First-principles data

crystal & space group & case & method & remark & electronic DOS in a window of about ±0.4 eV centered on the Fermi energy [states/eV per atom] \\
\hline
YAu$_{2}$Si$_{2}$ & #139 & neutral yttrium vacancy (V$_{\mathrm{Y}}$), supercell size: 25 atoms & HSE06 & - & 0.237 \\
G-phase MnAl$_{12}$ & - & substitutional cadmium on the aluminum site (Cd$_{\mathrm{Al}}$), 1 in every 24 substituted & r²SCAN & - & 0.299 \\
TiTaNbRu$_{3}$ & #99 & neutral niobium-on-tantalum antisite defect (Nb$_{\mathrm{Ta}}$), supercell size: 24 atoms & r²SCAN & - & 0.711 \\
Ti$_{3}$ZnN & #194 & neutral hydrogen interstitial (H$_{\mathrm{i}}$), supercell size: 30 atoms & optPBE-vdW & - & 0.480 \\
ZrPdIn$_{5}$ & #123 & - & MS-PBEl & - & 0.451 \\
Sr2Ga2Ge & C2/m & - & TM & - & 0.419 \\
CeNi$_{4}$B & #191 & - & MS0 & doubtful: the result may have an error that comes from the set-up or the analysis & 0.992 \\
RhPtNiAl$_{3}$ & #99 & - & GGA-PBEsol & - & 0.384 \\